Calculated properties

wurtzite AlN (P63mc, hexagonal), (V(N)–Zn(Al)) defect complex, spin state with total moment 0 μB for defect charge +2 and 1 μB for defect charge +1 / r2SCAN / mass-weighted atomic displacement between the relaxed +2 and +1 charge states 2.98 amu^½ Å / largest shift in atomic position between the relaxed +2 and +1 charge states 0.35 Å
4H-SiC, (H(i)–As(Si)) defect complex, at the h site of Si, total magnetic moment 0 μ_B for q = +2 and 1 μ_B for q = +1, metastable configuration for q = +1 / DD-r2SCAN (remark: one charge is never the lowest (negative U); the pair isn't bound at some charges) / mass-weighted atomic displacement between the relaxed +2 and +1 charge states 1.67 amu^½ Å / largest shift in atomic position between the relaxed +2 and +1 charge states 1.10 Å
corundum (Al2O3), point defect As(Al), total spin moment of 1 μB in the -3 charge state and 0 μB in the -4 charge state, with a metastable structure in the -4 charge state / HISS (remark: one charge is never the lowest (negative U); an unsure charge correction) / mass-weighted atomic displacement between the relaxed -3 and -4 charge states 3.11 amu^½ Å / largest shift in atomic position between the relaxed -3 and -4 charge states 0.24 Å
antiferrodistortive SrTiO3, point defect Pt(Ti), spin state with total moment 1 μB for defect charge +1 and 0 μB for defect charge 0 / DD-r2SCAN (remark: depends on the cell's size; may include a distortion of the host itself) / mass-weighted atomic displacement between the relaxed +1 and 0 charge states 1.34 amu^½ Å / largest shift in atomic position between the relaxed +1 and 0 charge states 0.06 Å
zincblende ZnS (F-43m, cubic), point defect Ge(Zn), spin state with total moment 1 μB for defect charge +1 and 0 μB for defect charge 0 / DD-r2SCAN / mass-weighted atomic displacement between the relaxed +1 and 0 charge states 2.27 amu^½ Å / largest shift in atomic position between the relaxed +1 and 0 charge states 0.17 Å
Si-I, (Te(Si)–Sn(Si)) defect complex, spin state with total moment 1 μB for defect charge +1 and 0 μB for defect charge 0 / DD-r2SCAN (remark: depends on the cell's size) / mass-weighted atomic displacement between the relaxed +1 and 0 charge states 0.34 amu^½ Å / largest shift in atomic position between the relaxed +1 and 0 charge states 0.03 Å
HfZrO4 (Pc, monoclinic), (H(i)–F(O)) defect complex, O site, 1 Hf + 2 Zr neighbours at a mean 2.11 Å, net moment 1 μB at charge -1 and 0 μB at charge -2 / HISS (remark: one charge is never the lowest (negative U)) / mass-weighted atomic displacement between the relaxed -1 and -2 charge states 7.88 amu^½ Å / largest shift in atomic position between the relaxed -1 and -2 charge states 1.00 Å
vacant oxygen site near the boundary between (11-20)-oriented ZnO and its amorphous Al2O3 overlayer, distance to interface 1 = 4.2 Å, in a-Al2O3, Al coordination number 3 / HSE06 (remark: one site in one model; one charge is only metastable; a lower structure may be missing; this method missed its lab check; includes rebonding) / ΔQ between the relaxed geometries of charge states +2 and 0 9.9 amu^½ Å
wurtzite GaN (P63mc), P on N's site next to a vacancy of N, net spin 1 μB at charge 0 and 0 μB at charge -1 / DD-r2SCAN / mass-weighted atomic displacement between the relaxed 0 and -1 charge states 2.65 amu^½ Å / largest shift in atomic position between the relaxed 0 and -1 charge states 0.17 Å
beta-Ga2O3 (C2/m), P on O's site, on the O site with 3 Ga neighbours at a mean 1.87 Å, net spin 1 μB at charge +2 and 0 μB at charge +1, in a metastable form at charge +2 / DD-r2SCAN (remark: one charge is never the lowest (negative U)) / mass-weighted atomic displacement between the relaxed +2 and +1 charge states 2.60 amu^½ Å / largest shift in atomic position between the relaxed +2 and +1 charge states 0.18 Å
alpha-quartz SiO2, (Zr(Si)–S(O)) defect complex, total spin moment of 0 μB in the +2 charge state and 1 μB in the +1 charge state, with a metastable structure in the +1 charge state / DD-r2SCAN (remark: it has rearranged away from the named sites) / mass-weighted atomic displacement between the relaxed +2 and +1 charge states 12.62 amu^½ Å / largest shift in atomic position between the relaxed +2 and +1 charge states 1.11 Å
monoclinic HfO2 (P21/c), S on O's site next to interstitial H, on the O site with 3 Hf neighbours at a mean 2.08 Å, net spin 0 μB at charge +1 and 1 μB at charge 0 / r2SCAN (remark: one charge is never the lowest (negative U)) / mass-weighted atomic displacement between the relaxed +1 and 0 charge states 2.03 amu^½ Å / largest shift in atomic position between the relaxed +1 and 0 charge states 0.17 Å
cubic CdTe, point defect F(Te), spin state with total moment 1 μB for defect charge 0 and 0 μB for defect charge -1 / DD-r2SCAN (remark: one charge is never the lowest (negative U); it has rearranged away from the named sites) / mass-weighted atomic displacement between the relaxed 0 and -1 charge states 8.83 amu^½ Å / largest shift in atomic position between the relaxed 0 and -1 charge states 0.68 Å
wurtzite ZnO (P63mc), vacancy of Zn next to interstitial H, net spin 1 μB at charge 0 and 0 μB at charge -1 / DD-r2SCAN / mass-weighted atomic displacement between the relaxed 0 and -1 charge states 2.85 amu^½ Å / largest shift in atomic position between the relaxed 0 and -1 charge states 0.18 Å
argutite (GeO2), point defect Cu(Ge), spin state with total moment 2 μB for defect charge -1 and 1 μB for defect charge -2 / r2SCAN / mass-weighted atomic displacement between the relaxed -1 and -2 charge states 1.02 amu^½ Å / largest shift in atomic position between the relaxed -1 and -2 charge states 0.08 Å
anatase TiO2, point defect Co(Ti), spin state with total moment 4 μB for defect charge -1 and 3 μB for defect charge -2 / r2SCAN / mass-weighted atomic displacement between the relaxed -1 and -2 charge states 1.28 amu^½ Å / largest shift in atomic position between the relaxed -1 and -2 charge states 0.11 Å